crystal; symmetry; case; theory; remark; result
tungsten carbide (WC); P-6m2; vacancy-mediated migration of In, W-site substitutional–vacancy pair, vacancy also on the W site; r2SCAN; "not checked against measurements; activation energies built on it missed their lab check"; "E_m in the (001) plane 4.13 eV; upper-bound activation energy for migration in three dimensions 4.22 eV; peak energy of the highest impurity–vacancy exchange step, measured from the most strongly bound impurity–vacancy pair 1.62 eV"
rutile germania; P42/mnm; vacancy-assisted diffusion of substitutional Hf on Ge sites, path: the lowest for long-range travel along one line, charge -4; r2SCAN; not checked against measurements; migration energy ΔE_m 3.32 eV
Ti2AlC; P63/mmc; vacancy-mediated migration of Li, Al-site substitutional–vacancy pair, vacancy also on the Al site; r2SCAN; "not checked against measurements; a structure wasn't relaxed in its final electronic state; activation energies built on it missed their lab check"; "E_m in the (001) plane 0.79 eV; peak energy of the highest impurity–vacancy exchange step, measured from the most strongly bound impurity–vacancy pair 0.48 eV"
diffusion of the pair of substitutional P and a vacancy on Ni sites along the (110) twin boundary in MnP-type NiSi; -; -; PBEsol; "not checked against measurements; a path might leave an antisite behind"; "E_m along [001] 1.96 eV; E_m along [1-10] 1.96 eV"
hafnium (Hf); P63/mmc; vacancy-mediated migration of Sb, Hf-site substitutional–vacancy pair, vacancy also on the Hf site; PBEsol on r2SCAN geometries; not checked against measurements; "E_m in the (001) plane 0.95 eV; upper-bound activation energy for migration in three dimensions 1.19 eV; peak energy of the highest impurity–vacancy exchange step, measured from the most strongly bound impurity–vacancy pair 0.95 eV; E_b(solute–vacancy), with E_b > 0 for attraction 0.23 eV"
diffusion of the pair of substitutional Al and a vacancy on Si sites along the (011) twin boundary in C54 TiSi2; -; a shortest, c longest; RPBE; not checked against measurements; "E_m along [100] 0.97 eV; E_m along [01-1] 0.88 eV; lowest-direction migration energy relative to bulk 0.17 eV; migration barrier in the easiest direction minus the bulk's, plus the segregation energy -0.25 eV"
W2C; P-31m; Sn migration by the vacancy mechanism, on W's site, paired with a vacancy of W; PBEsol on r2SCAN geometries; "not checked against measurements; activation energies built on it missed their lab check"; "E_m in the (001) plane 3.82 eV; upper-bound activation energy for migration in three dimensions 4.03 eV; peak energy of the highest impurity–vacancy exchange step, measured from the most strongly bound impurity–vacancy pair 3.82 eV"
diffusion of the interstitial C in bulk B20 CoSi; -; -; RPBE; the same calculation in r2SCAN missed its lab check; activation barrier for migration 0.50 eV
diniobium nitride (Nb2N); P-31m; vanadium hopping between interstitial positions; optB86b-vdW on r2SCAN geometries; not checked against measurements; "E_m in the (001) plane 0.41 eV; upper-bound activation energy for migration in three dimensions 0.64 eV; dissolution energy of V at the rate-limiting saddle point (reference: bulk vanadium) 5.97 eV; energy cost of the true interstitial over the most stable form, where it replaces a host atom on its site 0.00 eV; migration barrier for purely interstitial diffusion, without occupying a host lattice site 0.41 eV"
rhodium silicide (RhSi); Pnma; vacancy-mediated migration of Cr, replacing rhodium, paired with a rhodium vacancy, b the shortest and c the longest axis; RPBE on r2SCAN geometries; "not checked against measurements; an upper bound; activation energies built on it missed their lab check"; "E_m along [010] 2.66 eV; upper estimate of the hopping barrier for two-dimensional migration within the (001) plane 2.82 eV; upper-bound activation energy for migration in three dimensions 3.16 eV; peak energy of the highest impurity–vacancy exchange step, measured from the most strongly bound impurity–vacancy pair 2.07 eV"
OsAl; Pm-3m; vacancy-mediated migration of Be, Al-site substitutional–vacancy pair, vacancy also on the Al site; RPBE on r2SCAN geometries; "not checked against measurements; an upper bound; activation energies built on it missed their lab check"; "barrier to long-range 3D migration 3.36 eV; peak energy of the highest impurity–vacancy exchange step, measured from the most strongly bound impurity–vacancy pair 2.86 eV"
RhAl; Pm-3m; Zr migration by the vacancy mechanism, on Rh's site, paired with a vacancy of Rh; PBEsol on r2SCAN geometries; "not checked against measurements; an upper bound; activation energies built on it missed their lab check"; "barrier to long-range 3D migration 3.74 eV; peak energy of the highest impurity–vacancy exchange step, measured from the most strongly bound impurity–vacancy pair 2.06 eV"